Task: estimate the DFT-PBEsol result for Pt7Ge (Fm-3m).
Answer: formation enthalpy -0.15 eV atom⁻¹